1. La2HCl3 (C2/m): r²SCAN+rVV10 shifted to the HSE06 gap calculated excess of the optical onset over the energy gap 0.11 eV, direct-transition absorption onset at α = 10 × 10⁴ cm⁻¹ 0.87 eV, 589 nm absorption coefficient due to k-conserving transitions 38 per μm, ideal solar cell efficiency for a 0.5 μm thick absorber with direct absorption only 17.8 %
2. Ag₅(BF₄)₂F₄ (P1̄): r²SCAN shifted to the HSE06 gap calculated excess of the optical onset over the energy gap 0.03 eV, direct-transition absorption onset at α = 10 × 10⁴ cm⁻¹ 2.23 eV, 589 nm absorption coefficient due to k-conserving transitions 0.00 per μm, ideal solar cell efficiency for a 0.5 μm thick absorber with direct absorption only 17.0 %